At the r2SCANh level, Na2MgGeO4 (Pc, no. 7) shows a formation energy of -2.22 eV/atom.
At the r2SCAN+U level, Ba2HfMoO6 (P4/mmm, no. 123) shows a formation energy of -3.17 eV/atom.